RPBE gives Zn at the (21-31) twin boundary in hcp Ru (one solute per 0.93 nm² of boundary area) (remark: the same calculation in r2SCAN missed its lab check) a segregation energy from a substitutional site in bulk Ru (negative if bound) (most stable site) of -0.62 eV.